formula & case & method & remark & e²qQ/h of ⁴⁷Ti [MHz] \\
\hline
rutile (TiO2) & V(O) center, charge +1, spin 1/2, about Cs symmetry, nucleus: Ti with 6 O at 1.99 to 2.05 Å, with the most spin & r2SCAN on HSE06 geometries & not checked against measurements; the defect's images may have set the spin's place; its structure isn't quite that of the measured centre & 19.9 \\